B_C in SiC (silicon carbide) (I-4m2, No. 119) (doped at 1 in 16, biaxially strained by +1% in the (001) plane) was studied in SevenNet-0 (machine-learned potential), where its substitutional energy equals 1.5 eV.